{"compound": "InGaZnO4 (amorphous, quench rate = 270 K/ps)", "system": "Ga atom (bonded to 4 O at 1.84 to 1.91 Å), defect-free, melt-quenched sample 2", "method": "r2SCAN with semicore states", "remark": "such values missed their lab check; a learned potential made the glass; the sign means little, as η is near 1", "⁷¹Ga quadrupole coupling C_Q (eQV_zz/h) [MHz]": -19.6}